When triclinic CuMg₂As₂O₈ (P1̄) is calculated with HSE, the highest spin moment of any atom is 0.770 μB.
We ran GGA-PBEsol on the (0 1 0) facet of orthorhombic Li₂FrAs (Pmmn) (14.1 Å film) and found that its electron affinity (EA) is 2.16 eV.
We ran GGA-PBEsol on ZnHg4SeTe4 (P1) and found that its E_form is -0.19 eV atom⁻¹.
When the (101̄0) facet of wurtzite BP (P6₃mc) (8.3 Å film) is calculated with DFT-LDA (remark: doubtful: it includes the strain energy of another functional's geometry), the γ_surf is 1.76 J m⁻².